1. the gas-phase reaction Al(N(CH3)2)2(EtCp) → Al(cyclo[C(CHCH3)CHCHCHCH])(N(CH3)2) + HN(CH3)2: CCSD(T)//PBE0-D3(BJ) (remark: not checked against measurements) 298 K enthalpy of reaction 229.9 kJ/mol
2. gas-phase reaction Sr(OEt)2 → SrH(OEt) + MeCHO: ωB97M(2)//PBE0-D3(BJ) (remark: not checked against measurements) molar enthalpy of reaction, Δ_rH_m, at 298 K 222.5 kJ/mol
3. gas-phase protolysis Ir(MeCp)(chd) + HCl → Ir(chd)Cl + MeCpH, MeCpH: 1-methylcyclopentadiene, chd: 1,3-cyclohexadiene: PW6B95-D3(BJ)//ωB97X-D3(BJ) (remark: the same calculation in ωB97M-V missed its lab check on transition metals' reaction enthalpies) H(products) − H(reactants) at 298 K 101.7 kJ/mol
4. gas-phase reaction AsH2(tBu) → AsH + isobutane: CCSD(T)//PBE0-D3(BJ) (remark: not checked against measurements) molar enthalpy of reaction, Δ_rH_m, at 298 K 126.6 kJ/mol
5. gas-phase formation of Nb(CH3O)4(CH3) and Al(CH3O)(CH3)2 from Nb(CH3O)5 and Al(CH3)3 via ligand exchange: r2SCAN-D4//ωB97X-D3(BJ) (remark: not checked against measurements) H(products) − H(reactants) at 298 K -3.0 kJ/mol
6. gas-phase reaction CdMe2 + HF → CdMeF + CH4: PBE0-D3(BJ) (remark: not checked against measurements) molar enthalpy of reaction, Δ_rH_m, at 298 K -81.2 kJ/mol, ΔrS(298 K, 1 bar) -6 J/(mol K)
7. gas-phase reaction SiCl(CH3)3 + Si(OH)(CH3)(OSiH3)2 → Si(CH3)(OSiH3)2(OSi(CH3)3) + HCl, second reactant: a molecular model of a silanol beside a methyl; surface modeled: a low-k organosilicate: ωB97M-V//ωB97X-D3(BJ) (remark: not checked against measurements) H(products) − H(reactants) at 298 K -21.1 kJ/mol, molar Gibbs energy change on reaction at 100 °C and a pressure of 1 bar -3.6 kJ/mol, molar Gibbs energy change on reaction at 200 °C and a pressure of 1 bar 1.6 kJ/mol, molar Gibbs energy change on reaction at 300 °C and a pressure of 1 bar 7.0 kJ/mol, molar Gibbs energy change on reaction at 400 °C and a pressure of 1 bar 12.3 kJ/mol
8. gas-phase formation of PtClI(CO)2 and HCl from PtCl2(CO)2 and HI by protonolysis: CCSD(T)//ωB97X-D3(BJ) (remark: the same calculation in ωB97M-V missed its lab check on transition metals' reaction enthalpies) H(products) − H(reactants) at 298 K -43.0 kJ/mol